{"formula": "ordered Cd0.5Zn0.5Te", "sg": "R3m, rhombohedral", "case": "(0001) plane strained biaxially by -0.75%", "xc": "DFT (LDA)", "volume [Å³/atom]": 29.6}
{"formula": "ordered Si0.25Ge0.75O2", "sg": "C2, monoclinic", "case": "(010) plane strained biaxially by -0.8%", "xc": "DFT-PBE", "volume [Å³/atom]": 15.3}
{"formula": "Ag-Cu-Al compound Ag3Cu4Al3", "sg": "P3m1, trigonal", "case": "(0001) plane strained biaxially by +1.5%", "xc": "EAM (force field)", "volume [Å³/atom]": 15.3}
{"formula": "NiCuSe2S2", "sg": "P2/m", "case": "+0.5% uniaxial strain along [001]", "xc": "CHGNet 0.3.0 (machine-learned potential)", "volume [Å³/atom]": 17.4}